Computed values

## Rb₃YCl₆ (No. 225)
r2SCAN+rVV10 results
volume: 36 Å³ per atom